{"compound": "Po3Se4S2", "space_group": "P1", "method": "rVV10", "hole mass (harmonic mean over directions) [m_e]": 0.259, "shear modulus (Hill average) [GPa]": 17.54, "Young's modulus (Hill average) [GPa]": 44.70, "highest zone-centre vibration of the computed cell [cm⁻¹]": 247.8, "energy of mixing from PoSe2 and PoS2 in the C2/m structure [meV/atom]": 6.826, "Poisson's ratio (Hill average)": 0.275}
{"compound": "KGaSe2", "space_group": "I4/mcm", "method": "DFT (PBEsol)", "hole mass (harmonic mean over directions) [m_e]": 0.737, "shear modulus (Hill average) [GPa]": 16.07, "Young's modulus (Hill average) [GPa]": 39.92, "elastic constant C11 [GPa]": 43.55, "elastic constant C12 [GPa]": 14.65}
{"compound": "ordered BeMgSe0.5Te1.5", "space_group": "P-4m2", "method": "HSE06 hybrid DFT", "remark": "doubtful", "hole mass (harmonic mean over directions) [m_e]": 0.412}
{"compound": "BeCd3Te3Se", "space_group": "R3m", "method": "MS2", "hole mass (harmonic mean over directions) [m_e]": 0.356}
{"compound": "MgInAlO4", "space_group": "R3m", "method": "vdW-DF-C09", "hole mass (harmonic mean over directions) [m_e]": 2.518}
{"compound": "Cu2GaAlSeS3", "space_group": "P1", "method": "DFT-LDA", "hole mass (harmonic mean over directions) [m_e]": 0.417}
{"compound": "ordered Cd0.5Mg0.5S0.5Se0.5", "space_group": "Cm", "method": "TM", "remark": "doubtful", "hole mass (harmonic mean over directions) [m_e]": 0.582}
{"compound": "Rb2CsTcO4", "space_group": "I-4", "method": "DFT (PBEsol)", "remark": "doubtful", "hole mass (harmonic mean over directions) [m_e]": 4.914}
{"compound": "NbVO5", "space_group": "Ama2", "method": "DFT (PBEsol)", "remark": "doubtful", "hole mass (harmonic mean over directions) [m_e]": 3.207, "highest zone-centre vibration of the computed cell [cm⁻¹]": 1037}
{"compound": "ordered Mg0.5Cd0.25Zn0.25O", "space_group": "I-42m", "method": "AM05", "hole mass (harmonic mean over directions) [m_e]": 0.685, "shear modulus (Hill average) [GPa]": 36.00, "Young's modulus (Hill average) [GPa]": 98.21, "elastic constant C11 [GPa]": 148.4, "elastic constant C12 [GPa]": 111.0}
{"compound": "Ba2Mg2As2O", "space_group": "I4/mmm", "method": "r2SCAN meta-GGA", "hole mass (harmonic mean over directions) [m_e]": 0.519}
{"compound": "RbGaGeCl6", "space_group": "P312", "method": "SCAN+rVV10", "remark": "doubtful", "hole mass (harmonic mean over directions) [m_e]": 7.403}
{"compound": "PbZn3Se4", "space_group": "P-43m", "method": "TM", "remark": "doubtful: the gap is so narrow that the bands may be inverted", "hole mass (harmonic mean over directions) [m_e]": 0.653}
{"compound": "Al6AsP3Sb2", "space_group": "P1", "method": "DFT-LDA", "remark": "doubtful", "hole mass (harmonic mean over directions) [m_e]": 0.404}
{"compound": "VNIF3", "space_group": "P-1", "method": "mBEEF", "remark": "doubtful", "hole mass (harmonic mean over directions) [m_e]": 2.971}
{"compound": "Na6B2AsP3", "space_group": "R3", "method": "mBJ", "hole mass (harmonic mean over directions) [m_e]": 1.030}
{"compound": "ordered Zn0.25Cd0.75S0.25Te0.75", "space_group": "Cm", "method": "r2SCAN meta-GGA", "hole mass (harmonic mean over directions) [m_e]": 0.247, "highest zone-centre vibration of the computed cell [cm⁻¹]": 272.7, "energy of mixing from Zn4STe3 and Cd4STe3 in the I-42m structure [meV/atom]": 3.939}
{"compound": "Rb2MnCl5Br", "space_group": "I4mm", "method": "r²SCAN+rVV10", "remark": "doubtful", "hole mass (harmonic mean over directions) [m_e]": 1.163}
{"compound": "ordered BeZnTe0.5S1.5", "space_group": "Cm", "method": "r2SCAN meta-GGA", "hole mass (harmonic mean over directions) [m_e]": 0.372, "highest zone-centre vibration of the computed cell [cm⁻¹]": 548.3, "energy of mixing from BeZnS2 and BeZnTe2 in the Cm structure [meV/atom]": 52.26}
{"compound": "ordered Cs0.25Rb0.75Br0.75I0.25", "space_group": "Amm2", "method": "r2SCAN meta-GGA", "remark": "doubtful", "hole mass (harmonic mean over directions) [m_e]": 1.946}
{"compound": "TaBiO5", "space_group": "C2/c", "method": "r2SCAN meta-GGA", "hole mass (harmonic mean over directions) [m_e]": 2.609}
{"compound": "Mg2SCl2", "space_group": "P-3m1", "method": "HSE06+D3(BJ)", "remark": "doubtful", "hole mass (harmonic mean over directions) [m_e]": 0.634}
{"compound": "Ba2CdAl2O6", "space_group": "C2/m", "method": "BEEF-vdW", "remark": "doubtful", "hole mass (harmonic mean over directions) [m_e]": 1.928}
{"compound": "Rb4GaI5", "space_group": "I4", "method": "SCAN", "hole mass (harmonic mean over directions) [m_e]": 2.006}
{"compound": "ordered Cs0.25Rb0.25Li0.5Br", "space_group": "Amm2", "method": "r2SCAN meta-GGA", "remark": "doubtful", "hole mass (harmonic mean over directions) [m_e]": 1.290}
{"compound": "BiSb3Se4Te2", "space_group": "Cm", "method": "HSE06+D3(BJ)", "hole mass (harmonic mean over directions) [m_e]": 0.309, "energy of mixing from Sb2Se2Te and Bi2Se2Te in the R3m structure [meV/atom]": 7.919}
{"compound": "AlSb3S2Se4", "space_group": "Cm", "method": "DFT (PBEsol)", "remark": "doubtful", "hole mass (harmonic mean over directions) [m_e]": 0.469}
{"compound": "ScLu2AlO6", "space_group": "C2/m", "method": "SG4", "hole mass (harmonic mean over directions) [m_e]": 1.198}
{"compound": "AgAlSeTe", "space_group": "I212121", "method": "SOGGA", "hole mass (harmonic mean over directions) [m_e]": 0.313}
{"compound": "CdBeSSe", "space_group": "P3m1", "method": "DFT (PBEsol)", "hole mass (harmonic mean over directions) [m_e]": 0.468, "shear modulus (Hill average) [GPa]": 26.46, "Young's modulus (Hill average) [GPa]": 70.01, "elastic constant C11 [GPa]": 94.49, "elastic constant C12 [GPa]": 44.31}
{"compound": "Hg3PClI2", "space_group": "Pm", "method": "DFT (PBEsol)", "hole mass (harmonic mean over directions) [m_e]": 0.192, "shear modulus (Hill average) [GPa]": 5.76, "Young's modulus (Hill average) [GPa]": 14.81, "Poisson's ratio (Hill average)": 0.285, "longitudinal speed of sound in a polycrystal [km/s]": 1.666}
{"compound": "ordered In0.4Ga0.4Al0.2As", "space_group": "I-4m2", "method": "r2SCAN meta-GGA", "hole mass (harmonic mean over directions) [m_e]": 0.119}